First-principles data

compound  space group  functional  electronic DOS in a window of about ±0.4 eV centered on the Fermi energy [states/eV per atom]
Cu2AlS3  Cc  WC  0.510
Nb2NiAl3  P6_3/mmc  r2SCAN meta-GGA  0.460